First-principles data

Formula & Space group & Case & Functional & Result \\
\hline
Zn$_{2}$SiO$_{4}$ & I-42d, #122 & interstitial Cl atom (Cl$_\text{i}$) & the study of a defect (r²SCAN, against HSE06's band edges) & defect's formation energy in mid-gap, under the growth that favours it 4.78 eV; interstitial's formation energy in mid-gap, from its element 3.58 eV \\
MgBr$_{2}$ & R-3m, #166 & (0001)-oriented surface & r²SCAN+rVV10 & surface energy 0.1 J/m2 \\
Ba$_{4}$VN$_{4}$ & P-1, #2 & - & DFT (r2SCAN) & volume 23 Å³/atom \\
CsCl-type LaTl & Pm-3m & - & r²SCAN+rVV10 & energy of formation -0.6 eV/atom \\
TlMgAsO4·6H2O & Pmn21 & - & r²SCAN+rVV10 & net moment 0.0 μB/atom \\
Hf2TiO6 & Pbcn & - & the study of doping limits (r²SCAN, against HSE06's band edges) & p-type doping limit above the valence-band top 1.65 eV; n-type doping limit below the conduction-band bottom 0.29 eV \\
CaAgGe & P-62m, #189 & (11-22)-oriented surface & DFT (r2SCAN) & surface energy 0.9 J/m2 \\
SrCaP2 & P-62m & - & the study of doping limits (r²SCAN, against HSE06's band edges) & n-type doping limit below the conduction-band bottom -0.326 eV \\